In-Ga-Zn oxide (amorphous, 1:4:1 metal atomic ratio), O atom (bonded to 2 Ga and 1 Zn at 1.82 to 1.97 Å), defect-free, melt-quenched sample 2; HSE06 on r2SCAN geometries (remark: such values missed their lab check; a learned potential made the glass); ¹⁷O quadrupole coupling C_Q (eQV_zz/h): 5.14 MHz
TiN (100) surface, no adsorbates, etch step HF(g) → F (on 1 Ti) + H (on 1 N) (HF splitting its H-F bond, starting over Ti and N), 1.16 nm² supercell; r2SCAN+rVV10 (remark: not checked against measurements); product energy with respect to the separated reactants: -1.30 eV
bare C54-TiSi2(001), O atom (in OH; bonded to H, and to Ti of the surface; accepting an H bond from O) of reacted H2O2 (split into OH (on Ti) and OH (on Si and Ti)), coverage 0.64 per nm²; RPBE ΔSCF on r2SCAN+rVV10 geometries (remark: not checked against measurements; the thin slab distorts; the surface is metastable, as it has a lower form; other products may be lower); O 1s core-level shift (CLS) referenced to gas-phase H2O2 (O bonded to H and O) after addition of the adsorbate-free substrate's work function: -5.90 eV
NH2- and H-covered AlN(10-10), each outermost Al bearing one NH2 and each outermost N one H, reaction N-H* + AlMe2(OiPr) → N-AlMe(OiPr)* + CH4 (first ligand exchange), 0.93 nm² supercell; rev-vdW-DF2//r2SCAN+rVV10 (remark: not checked against measurements); adsorption energy before reaction (negative if bound): -1.50 eV; reaction energy for the lowest-energy site found, between separated reactants and separated products: -2.66 eV
Si(100)-(2×1), with one H on each dimer atom, then modified (H replaced by Br: 0.8 per nm²), recoil ejection of Br from the surface, kick along the outward normal to the Br atom, which has 1 Br-Si bond to the surface and is outermost, 1.18 nm² cell at 0 K, one trajectory after a recoil of 4.922 eV; r2SCAN molecular dynamics; ΔE_pot(t = 16.19 fs): 0.74 eV; ΔE_pot(t = 33.79 fs): 1.68 eV; ΔE_pot(t = 53.59 fs): 2.59 eV; ΔE_pot(t = 77.79 fs): 3.37 eV; ΔE_pot(t = 110.79 fs): 3.76 eV
charge-compensated Gd-doped tetragonal ZrO2 (P42/nmc) with Gd on 6.25% of cation sites and vacancies on 1.56% of O sites, lattice-matched to the polar phase's (111) plane under +2% biaxial strain, own minimum-energy orientation, cation disorder from a single Zr30Gd2O63 SQS; HSE06 on r2SCAN+rVV10 geometries (remark: the same calculation in r2SCAN+rVV10 missed its lab check; the tetragonal cell is distorted, and is tetragonal only on average); ΔE relative to the polar Pca2_1 film: -2.5 meV per formula unit
the transition state of the gas-phase addition MoO2Br2 + Si2H6 → MoO(SiH3O)(SiH3)Br2, singlet path; ωB97X-D3(BJ); magnitude of the imaginary wavenumber: 388 cm^-1; bond length d_Mo–Si of the additional bond between the two reacting species: 2.86 Å; MBO of the extra Mo–Si bond between the two reactants: 0.24; q_Hirshfeld (first reactant fragment): -0.05 e
K–Bi pair (neutral atoms, isolated), most stable electronic state found; scalar-relativistic r2SCAN; E_HOMO at R = 0.7 Å: -3.72 eV; E_HOMO at R = 0.8 Å: -2.83 eV; E_HOMO at R = 0.9 Å: -3.47 eV; E_HOMO at R = 1 Å: -4.33 eV; E_HOMO at R = 1.1 Å: -4.27 eV; E_HOMO at R = 1.2 Å: -4.16 eV
Ir(111), with a quarter layer of O in fcc hollows (2×2), Si atom (bonded to 2 H, and to O and Ir of the surface) of intact adsorbed SiH2, coverage 0.98 per nm²; RPBE ΔSCF on r2SCAN+rVV10 geometries (remark: its lab check passed, but had no case like this; at best metastable, as a reacted form is lower; a bond of the surface opens); Si 2p3/2 core-level binding energy relative to E_F (calibrated against one experimental peak): 99.52 eV
the aqueous cleavage of the Si-O bond of Si(CH3)(OH)2-OSiH3 (a cluster model of a low-k organosilicate) by HO2⁻ (keeping its O-O bond), 3 further explicit waters, etchant at 1 mol/L, associative path; ωB97M-V/SMD//B3LYP-D4 (remark: this method missed its lab check); electronic energy of the reactant complex relative to the isolated reactants: -73.2 kJ mol⁻¹; electronic energy ΔE of the first TS (formation of the silicon-oxygen bond) with the isolated reactants as zero: -36.4 kJ mol⁻¹; electronic energy of INT (adduct) relative to infinitely separated reactants: -54.4 kJ mol⁻¹; electronic energy of the silicon–oxygen bond cleavage transition state (TS2) referenced to the infinitely separated reactants: -20.8 kJ mol⁻¹; E_el(product complex) − E_el(separated reactants): -61.5 kJ mol⁻¹
fragmentation of adsorbed RuH2(PF3)3 into RuH2(PF3)2 and PF3 adspecies on Al-terminated RuAl(100); rev-vdW-DF2 (remark: this method missed its lab check); transition-state energy relative to the adsorbed reactant: 0.38 eV
the gas-phase reaction ZrI3 → ZrI2 + I; rev-vdW-DF2//PBE0-D3(BJ) (remark: not checked against measurements; a ground state's spin is unsure); reaction enthalpy at 298 K: 366.2 kJ mol⁻¹
monoclinic (P21/c) ZrO2 with Y on 12.5% of the cation sites and compensating vacancies on 3.12% of the O sites, stress-free, one quasi-random Zr28Y4O62 cell; r2SCAN+rVV10; β: 98.9 deg; unit-cell volume per cation site: 35.70 Å^3
Pt(111)/w-Al0.67Sc0.33N(0001)/Pt(111) capacitor in short circuit, 8 cation planes thick, ordered alloy with zigzag chains of the rarer cation, fcc Pt strained to fit the film, abrupt single-domain model, with 2/3 N added for each outermost cation at its top interface, polarized away from the top interface; RPBE on r2SCAN+rVV10 geometries (remark: not checked against measurements; an electrode reconstructed; includes any change in the interface's reconstruction); uncorrected E_form relative to the stoichiometric interface, with the nitrogen chemical potential set by N2 at 0 K: 1.55 eV per N added
gas-phase dissociative ionization e⁻ + TiCl(NMe2)2 → TiCl(NMe2) + NMe2⁺ + 2 e⁻; PBE0-D3(BJ)//ωB97X-D3(BJ) (remark: not checked against measurements; a ground state's spin is unsure; the ion is taken intact, though it has a lower isomer); reaction threshold energy from thermochemistry at 0 K: 12.10 eV
2H-MoS2 (P63/mmc), N on S's site next to interstitial H, 2H polytype, at the measured lattice, charge 0; DFT (r2SCAN); Mo Bader charge averaged over 3 atoms located 2.4 Å from the center of the defect: 1.37 e; S Bader charge averaged over 6 atoms located 3.1 Å from the center of the defect: -0.64 e; atoms-in-molecules (AIM) charge of one sulfur atom 3.2 Å from the defect's center: -0.61 e; S Bader charge averaged over 3 atoms located 3.5 Å from the center of the defect: -0.65 e; atoms-in-molecules (AIM) charge of one molybdenum atom 4.0 Å from the defect's center: 1.26 e
amorphous indium-gallium oxide (1:5 In:Ga), Ga atom (bonded to 4 O; to 5 O without the defect; 2.48 Å from the defect) at an O vacancy (charge +2; the missing O was bonded to 4 Ga; nearest metals Ga at 2.2 Å, Ga at 2.2 Å, Ga at 2.5 Å, Ga at 2.7 Å and Ga at 3.5 Å); DFT (r2SCAN) (remark: not checked against measurements; a learned potential made the glass; without the cell's charged background, about 0.2 eV higher per unit of positive charge; with the core hole its sign may differ); initial-state chemical shift of the Ga 1s binding energy from its mean in the defect-free film: 0.07 eV; Ga 1s binding energy shift in the initial-state approximation, relative to the same atom without the defect: 0.31 eV
Σ11 (113)[1-10] symmetric tilt grain boundary in CsCl-type NiAl; DFT (PBEsol) (remark: not checked against measurements); work of separation: 3.71 J/m2
NHNH adsorbed on the Mo(321) surface; optB88-vdW//rev-vdW-DF2 (remark: the same calculation in rev-vdW-DF2 missed its lab check on binding energies); harmonic ΔG_ads at 200 °C, 10 Pa: -2.25 eV; harmonic ΔG_ads at 300 °C, 10 Pa: -1.99 eV; harmonic ΔG_ads at 400 °C, 10 Pa: -1.73 eV
glassy InGaZnO4, O atom (bonded to 1 In, 1 Ga and 2 Zn; 2.97 Å from the defect) at interstitial H (charge -1; as H on metal; nearest metals Ga at 1.7 Å, Zn at 1.7 Å, Ga at 3.0 Å, In at 3.3 Å and Ga at 3.4 Å); LAK on r2SCAN geometries (remark: such values missed their lab check; a learned potential made the glass; the structure isn't a minimum in HSE06; usually not the lowest form at this charge); ¹⁷O quadrupole coupling C_Q (eQV_zz/h): -2.82 MHz
SiHF* → SiH* + F* on the Si-terminated Mo3Si(110) surface; r2SCAN+rVV10//rev-vdW-DF2 (remark: not checked against measurements); Δ_rE for separately adsorbed species: 0.19 eV
In-Ga-Zn oxide (amorphous, 1:3:6 metal atomic ratio), O atom (bonded to 2 Ga and 1 Zn at 1.84 to 2.12 Å), defect-free, melt-quenched sample 2; r2SCAN with semicore states (remark: such values missed their lab check; a learned potential made the glass); ¹⁷O quadrupole coupling C_Q (eQV_zz/h): -4.57 MHz
gas-phase reaction GeH3Et → GeH3 + Et; a collision-limit estimate on PBE0-D3(BJ) (remark: not checked against measurements); upper-bound log10 k(p→∞) at 200 °C, with k in s⁻¹: -14.1; upper-bound log10 k(p→∞) at 300 °C, with k in s⁻¹: -8.4; upper-bound log10 k(p→∞) at 400 °C, with k in s⁻¹: -4.3
solid Sn(tBu)2(OAc)2, molecular crystal, space group P21/c, 4 formula units per primitive cell; PBE0-D4//rev-vdW-DF2 (remark: the same calculation in rev-vdW-DF2 missed its lab check on differences between like compounds); sublimation energy excluding zero-point and thermal contributions: 98.0 kJ mol⁻¹; sublimation enthalpy at 298 K, estimated as the static lattice energy magnitude minus 2RT: 93.1 kJ mol⁻¹; D4 dispersion contribution to the static sublimation energy: 102.1 kJ mol⁻¹